Computed values

transition-state theory on r2SCAN+rVV10 predicts that 1-octanethiol adsorbed on amorphous SiO2 surface bearing 4.1 OH groups per nm² (A = 2.90 nm² per cell) (remark: not checked against measurements; one patch of a glass that a learned potential made; the slab has a lower form) has a Arrhenius activation energy of molecular desorption (250 °C) of 0.92 eV, a log10 of the prefactor of molecular desorption in s⁻¹ (250 °C) of 18.4, a log10 of the rate constant of molecular desorption in s⁻¹ (150 °C) of 7.4, a log10 of the rate constant of molecular desorption in s⁻¹ (250 °C) of 9.5, a log10 of the rate constant of molecular desorption in s⁻¹ (350 °C) of 10.9 and a log10 of the rate constant of molecular desorption in s⁻¹ (450 °C) of 11.9.
transition-state theory on HSE06-D3(BJ)//r2SCAN+rVV10 predicts that aniline adsorbed on Cu2O(100) slab with 5.6 bridge-bonded OH per nm² (native Cu oxide model) (A = 1.43 nm² per cell) (remark: not checked against measurements) has a Arrhenius activation energy of molecular desorption (250 °C) of 0.86 eV, a log10 of the rate constant of molecular desorption in s⁻¹ (150 °C) of 7.2, a log10 of the rate constant of molecular desorption in s⁻¹ (250 °C) of 9.1, a log10 of the rate constant of molecular desorption in s⁻¹ (350 °C) of 10.5 and a log10 of the rate constant of molecular desorption in s⁻¹ (450 °C) of 11.4.
transition-state theory on optB88-vdW//r2SCAN+rVV10 gives Hf(NO3)4 adsorbed on AlN(0001) with 75% of the surface Al atoms bearing NH2 and 25% bearing NH3 (A = 1.00 nm² per cell) (remark: not checked against measurements; the adsorbed molecule has a nearly broken bond; the polar slab has an unscreened field) a Arrhenius activation energy of molecular desorption (250 °C) of 0.76 eV, a log10 of the rate constant of molecular desorption in s⁻¹ (150 °C) of 10.8 and a log10 of the rate constant of molecular desorption in s⁻¹ (250 °C) of 12.5.
transition-state theory on ωB97M-V//r2SCAN+rVV10 gives bis(tert-butylimido)bis(dimethylamido)molybdenum adsorbed on a full inhibitor layer of acetylacetone (enol) (bound by Hacac + NH2* → C5H7O2* + NH3; 3.4 per nm²) on a-Si3N4 slab terminated by NH2 (4.3 nm⁻²) and NH (4.3 nm⁻²) (A = 1.16 nm² per cell) (remark: not checked against measurements; crowded by its periodic images; one patch of a glass that a learned potential made; the slab has a lower form; with estimated vibrations) a Arrhenius activation energy of molecular desorption (250 °C) of 0.86 eV, a log10 of the rate constant of molecular desorption in s⁻¹ (150 °C) of 9.4, a log10 of the rate constant of molecular desorption in s⁻¹ (250 °C) of 11.4 and a log10 of the rate constant of molecular desorption in s⁻¹ (350 °C) of 12.7.
transition-state theory on r2SCAN+rVV10 predicts that bis(tert-butylimido)bis(dimethylamido)molybdenum adsorbed on a full inhibitor layer of (dimethylamino)trimethylsilane (bound by SiMe3(NMe2) → SiC5H14N* + ½ H2; 2.0 per nm²), less one molecule per cell, on bare Mo(110) (1.54 nm² cell) (remark: not checked against measurements; with estimated vibrations) has a Arrhenius activation energy of molecular desorption (250 °C) of 3.34 eV, a log10 of the prefactor of molecular desorption in s⁻¹ (250 °C) of 23.3, a log10 of the rate constant of molecular desorption in s⁻¹ (150 °C) of -16.5, a log10 of the rate constant of molecular desorption in s⁻¹ (250 °C) of -8.9 and a log10 of the rate constant of molecular desorption in s⁻¹ (350 °C) of -3.8.
transition-state theory on HSE06-D3(BJ)//r2SCAN+rVV10 predicts that MoO2Cl2 adsorbed on a full inhibitor layer of phenol (bound by phenol + OH* → C6H5O* + H2O; 3.6 per nm²) on amorphous Al2O3 with 7.2 OH per nm² (1.11 nm² cell) (remark: not checked against measurements; one patch of a glass that a learned potential made; the slab has a lower form; with estimated vibrations) has a Arrhenius activation energy of molecular desorption (400 °C) of 0.55 eV, a log10 of the rate constant of molecular desorption in s⁻¹ (250 °C) of 11.1, a log10 of the rate constant of molecular desorption in s⁻¹ (400 °C) of 12.3 and a log10 of the rate constant of molecular desorption in s⁻¹ (550 °C) of 13.0.
transition-state theory on optB88-vdW//r2SCAN+rVV10 gives tricarbonyl(1,3-cyclohexadiene)ruthenium adsorbed on a full inhibitor layer of acetylacetone (enol) (bound by Hacac → C5H7O2* + ½ H2; 2.5 per nm²) on bare Ru(0001) (1.57 nm² cell) (remark: not checked against measurements; with estimated vibrations) a Arrhenius activation energy of molecular desorption (250 °C) of 0.79 eV, a log10 of the rate constant of molecular desorption in s⁻¹ (150 °C) of 8.6, a log10 of the rate constant of molecular desorption in s⁻¹ (250 °C) of 10.4 and a log10 of the rate constant of molecular desorption in s⁻¹ (350 °C) of 11.6.
transition-state theory on rev-vdW-DF2//r2SCAN+rVV10 gives RuO4 adsorbed on a full inhibitor layer of pyridine (bound by pyridine → C5H4N* + ½ H2; 4.7 per nm²) on bare Cu(111) surface (A = 1.48 nm² per cell) (remark: not checked against measurements; the inhibitors move aside, over an unknown barrier; with estimated vibrations) a Arrhenius activation energy of molecular desorption (250 °C) of 1.62 eV, a log10 of the rate constant of molecular desorption in s⁻¹ (150 °C) of -2.3, a log10 of the rate constant of molecular desorption in s⁻¹ (250 °C) of 1.4 and a log10 of the rate constant of molecular desorption in s⁻¹ (350 °C) of 3.9.
transition-state theory on r2SCAN+rVV10 predicts that MoO2Cl2 adsorbed on a full inhibitor layer of pivalic acid (bound by tBuCOOH → C5H9O2* + ½ H2; 3.9 per nm²), less one molecule per cell, on bare (100) face of TiN (A = 1.78 nm² per cell) (remark: not checked against measurements; it binds more strongly between the inhibitors; the adsorbed precursor is ionized, so this holds only at about one per cell; with estimated vibrations) has a Arrhenius activation energy of molecular desorption (400 °C) of 0.66 eV, a log10 of the prefactor of molecular desorption in s⁻¹ (400 °C) of 16.4, a log10 of the rate constant of molecular desorption in s⁻¹ (250 °C) of 10.0, a log10 of the rate constant of molecular desorption in s⁻¹ (400 °C) of 11.5 and a log10 of the rate constant of molecular desorption in s⁻¹ (550 °C) of 12.4.
transition-state theory on rev-vdW-DF2//r2SCAN+rVV10 gives aniline adsorbed on amorphous InGaZnO4 surface bearing 6.9 OH groups per nm² (A = 1.16 nm² per cell) (remark: not checked against measurements; one patch of a glass that a learned potential made; the slab has a lower form) a Arrhenius activation energy of molecular desorption (250 °C) of 0.86 eV, a log10 of the rate constant of molecular desorption in s⁻¹ (150 °C) of 8.2, a log10 of the rate constant of molecular desorption in s⁻¹ (250 °C) of 10.2, a log10 of the rate constant of molecular desorption in s⁻¹ (350 °C) of 11.5 and a log10 of the rate constant of molecular desorption in s⁻¹ (450 °C) of 12.4.
transition-state theory on r2SCAN+rVV10 predicts that tetrakis(dimethylamido)hafnium adsorbed on a full inhibitor layer of pyrrole (bound by pyrrole → C4H4N* + ½ H2; 4.7 per nm²), less one molecule per cell, on bare W(110) surface (A = 1.48 nm² per cell) (remark: not checked against measurements; with estimated vibrations) has a Arrhenius activation energy of molecular desorption (250 °C) of 1.07 eV, a log10 of the prefactor of molecular desorption in s⁻¹ (250 °C) of 19.1, a log10 of the rate constant of molecular desorption in s⁻¹ (150 °C) of 6.3, a log10 of the rate constant of molecular desorption in s⁻¹ (250 °C) of 8.8 and a log10 of the rate constant of molecular desorption in s⁻¹ (350 °C) of 10.4.
transition-state theory on r2SCAN+rVV10 predicts that tricarbonyl(trimethylenemethane)ruthenium adsorbed on a full inhibitor layer of (dimethylamino)trimethylsilane (bound by SiMe3(NMe2) + H* → SiC3H9* + C2H7N; 2.7 per nm²), less one molecule per cell, on model native oxide of W: a-WO3, 4.1 OH nm⁻² (A = 1.46 nm² per cell) (remark: not checked against measurements; one patch of a glass that a learned potential made; with estimated vibrations) has a Arrhenius activation energy of molecular desorption (250 °C) of 0.63 eV, a log10 of the prefactor of molecular desorption in s⁻¹ (250 °C) of 17.6, a log10 of the rate constant of molecular desorption in s⁻¹ (150 °C) of 10.1, a log10 of the rate constant of molecular desorption in s⁻¹ (250 °C) of 11.5 and a log10 of the rate constant of molecular desorption in s⁻¹ (350 °C) of 12.5.
transition-state theory on rev-vdW-DF2//r2SCAN+rVV10 gives tricarbonyl(trimethylenemethane)ruthenium adsorbed on bare Co(0001) surface (A = 0.84 nm² per cell) (remark: this method missed its lab check on desorption; the adsorbed molecule has a nearly broken bond) a Arrhenius activation energy of molecular desorption (250 °C) of 2.72 eV, a log10 of the rate constant of molecular desorption in s⁻¹ (150 °C) of -13.8, a log10 of the rate constant of molecular desorption in s⁻¹ (250 °C) of -7.6, a log10 of the rate constant of molecular desorption in s⁻¹ (350 °C) of -3.4 and a log10 of the rate constant of molecular desorption in s⁻¹ (450 °C) of -0.4.
transition-state theory on optB88-vdW//r2SCAN+rVV10 predicts that dichlorobis(cyclopentadienyl)hafnium adsorbed on a full inhibitor layer of acetylacetone (enol) (bound by Hacac + OH* → C5H7O2* + H2O; 3.3 per nm²) on amorphous HfO2 surface bearing 6.7 OH groups per nm² (A = 1.19 nm² per cell) (remark: not checked against measurements; one patch of a glass that a learned potential made; with estimated vibrations) has a Arrhenius activation energy of molecular desorption (250 °C) of 0.82 eV, a log10 of the rate constant of molecular desorption in s⁻¹ (150 °C) of 7.8, a log10 of the rate constant of molecular desorption in s⁻¹ (250 °C) of 9.7 and a log10 of the rate constant of molecular desorption in s⁻¹ (350 °C) of 11.0.